Calculated properties

compound  space group  method  remark  E_form [eV per atom]
Sn₃SiS₈  R-3m  DFT (PBE)  doubtful: it includes the strain energy of another functional's geometry  -0.38